Simulation summary

* BiSbTe₃ (P2₁/m): r2SCAN+D3(BJ) mean spacing of the layers 10.42 Å